Calculations on 2H-SnS2 (space group P-3m1) with r2SCAN+D3(BJ) yield a calculated direct gap Eg,dir of 2.146 eV. Measurements on it find a smallest direct gap of 2.88 eV (CdI2 type (C6), direct transition, optical absorption).
Calculations on monoclinic Ca2VN3(001) (space group C2/c) (17.2 Å slab) with PBE0 yield a calculated band-gap energy of 3.40 eV.
With PBE, we obtain for the (001) surface of rock-salt NbC (space group Fm-3m) (4.5 Å film) a mean nearest-neighbour distance of 2.135 Å, a slab thickness d between the centres of the outermost atoms of 2.245 Å and a shortest interatomic distance d_min of 2.135 Å.
Calculations on orthorhombic Hg2ZnTe3 (space group Imm2) with MACE-MPA-0 (machine-learned potential) yield a volume per atom of 34.5 Å^3/atom.
Calculations on monoclinic YGa3Sc6N10 (space group Pm) with PBEsol yield an average distance between Y and its 6 nearest neighbours of 2.289 Å and an average distance between Ga and its 6 nearest neighbours of 2.215 Å.
Calculations on the Cu(Ag) defect (14-fold site) in rhombohedral Mg3Ag4In (space group R-3m) (1 of 16 replaced) with PBEsol yield a lattice parameter a of 4.652 Å, a lattice constant c of 22.82 Å, an average distance from the dopant site to its 14 nearest neighbors of 3.002 Å and a relative variation of the volume per atom of -0.799 %.
Calculations on a neutral F interstitial in GaB2As3 (space group P3m1) (36-atom cell, from the pure elements) with LDA (remark: doubtful: it includes the strain energy of another functional's geometry) yield an E_f of -2.82 eV.
Calculations on Tl2Te5 (space group I4/m) with PBEsol yield an elastic stiffness constant C44 of 5.81 GPa.
With r2SCAN, we obtain for the (11-20) surface of WC-type MoN (space group P-6m2) (10.0 Å film) a vacuum work function of 4.31 eV. Experimentally, MoN (phase not stated) has a work function of 5.33 eV (capacitor top electrode material).
Calculations on the neutral v(C) defect in hexagonal Ca2Y2CAs2 (space group P-6m2) (pure-element reservoirs, 28-atom supercell) with PBEsol yield an E_f of 0.24 eV.
With r2SCAN, we obtain for trigonal ordered Mg0.5Cd0.5Te(11-20) (space group P3m1) (4.6 Å slab) a conduction band minimum below the vacuum level of 3.01 eV.
Calculations on the Pb(Sb) defect in layered perovskite cesium antimony bromide (1 of 4 replaced) with PBE yield a lattice parameter a of 8.163 Å, a lattice constant c of 9.957 Å, an average distance from the dopant site to its 6 nearest neighbors of 2.966 Å and a relative variation of the volume per atom of 0.328 %.